First-principles data

Formula	Space group	Case	measured	Method	Result
Sc2Se3	#11	-	Sc2Se3 (Fddd): band gap = 2.13 eV	DFT-HSE06	computed electronic band gap 1.9 eV
ordered Hf0.5Zr0.5GeO4	#119	-1.5% (100) biaxial strain	-	DFT-PBEsol	static k value 14
AlNbO6Pb2	#225	under +3.6% shear between [001] and [110]	-	DFT-PBEsol	lowest optical-branch frequency at the BZ center (negative for an imaginary mode) -44.72 cm^-1; direction-averaged optical dielectric constant 6.888; polarization-averaged long-wavelength refractive index 2.625
LaSSbSr	#160	-	-	DFT-HSE06	atomic volume 32 Å^3/atom